Computed values

YWB$_4$ (No. 55) by DFT (r2SCAN) → electron occupation of the 4d subshell per yttrium atom 2.0, Y 4d-band center vs. VBM (occupied states) -3.71 eV, electron occupation of the 5d subshell per tungsten atom 4.8, W 5d-band center vs. VBM (occupied states) -3.29 eV, electron occupation of the 2p subshell per boron atom 2.5, B 2p-band center vs. VBM (occupied states) -4.43 eV
ordered Sr$_3$SbAs$_{0.5}$P$_{0.5}$ (No. 14) by r²SCAN+rVV10 → electron occupation of the 4p subshell per arsenic atom 5.0, As 4p-band center vs. VBM (occupied states) -0.86 eV, electron occupation of the 3p subshell per phosphorus atom 5.0, P 3p-band center vs. VBM (occupied states) -0.98 eV
SrNiSn$_2$ (No. 63) by DFT (r2SCAN) → electron occupation of the 3d subshell per nickel atom 9.0, Ni 3d-band center vs. E$_F$ (occupied states) -1.77 eV, electron occupation of the 5s subshell per tin atom 1.5, Sn 5s-band center vs. E$_F$ (occupied states) -7.48 eV, electron occupation of the 5p subshell per tin atom 3.1, Sn 5p-band center vs. E$_F$ (occupied states) -2.57 eV
Yb2Pb (P63/mmc) by DFT (r2SCAN) → electron occupation of the 6p subshell per lead atom 2.9, Pb 6p-band center vs. E$_F$ (occupied states) -2.07 eV
K2BaThSe4 (P2/m) by r²SCAN+rVV10 → electron occupation of the 3p subshell per potassium atom 6.0, K 3p-band center vs. VBM (occupied states) -13.04 eV, electron occupation of the 5p subshell per barium atom 6.0, Ba 5p-band center vs. VBM (occupied states) -11.78 eV, electron occupation of the 6d subshell per thorium atom 2.3, electron occupation of the 5f subshell per thorium atom 0.6
C20H16N4O16Pr2 (P-1) by r²SCAN+rVV10 → electron occupation of the 2p subshell per carbon atom 2.4, C 2p-band center vs. VBM (occupied states) -5.04 eV, electron occupation of the 2p subshell per oxygen atom 4.8, O 2p-band center vs. VBM (occupied states) -3.39 eV
C30H14F10 (P-1) by r²SCAN+rVV10 → electron occupation of the 2p subshell per carbon atom 2.6, C 2p-band center vs. VBM (occupied states) -5.85 eV, electron occupation of the 1s subshell per hydrogen atom 0.7, H 1s-band center vs. VBM (occupied states) -6.59 eV, electron occupation of the 2p subshell per fluorine atom 5.0, F 2p-band center vs. VBM (occupied states) -7.39 eV
TaNiRhZn (No. 216) by DFT (r2SCAN) → electron occupation of the 3d subshell per zinc atom 9.9, Zn 3d-band center vs. E$_F$ (occupied states) -7.46 eV
Ca$_2$La$_2$Rh$_3$ (No. 166) by DFT (r2SCAN) → electron occupation of the 5d subshell per lanthanum atom 2.3, La 5d-band center vs. E$_F$ (occupied states) -2.28 eV, electron occupation of the 4f subshell per lanthanum atom 0.2, La 4f-band center vs. E$_F$ (occupied states) -1.82 eV, electron occupation of the 4d subshell per rhodium atom 8.5, Rh 4d-band center vs. E$_F$ (occupied states) -2.04 eV
RhGaSn (No. 216) by DFT (r2SCAN) → electron occupation of the 4d subshell per rhodium atom 8.5, Rh 4d-band center vs. E$_F$ (occupied states) -2.68 eV, electron occupation of the 4s subshell per gallium atom 1.2, Ga 4s-band center vs. E$_F$ (occupied states) -6.66 eV, electron occupation of the 4p subshell per gallium atom 2.0, Ga 4p-band center vs. E$_F$ (occupied states) -3.71 eV
Ra3Fe2AmO9 (P-3m1) by r²SCAN+U → electron occupation of the 3d subshell per iron atom 5.7, Fe 3d-band center vs. VBM (occupied states) -5.45 eV, electron occupation of the 6d subshell per americium atom 1.7, Am 6d-band center vs. VBM (occupied states) -3.56 eV, electron occupation of the 5f subshell per americium atom 5.8, Am 5f-band center vs. VBM (occupied states) -1.69 eV
CaNi$_2$AsN (No. 63) by DFT (r2SCAN) → electron occupation of the 2p subshell per nitrogen atom 4.5, N 2p-band center vs. E$_F$ (occupied states) -3.90 eV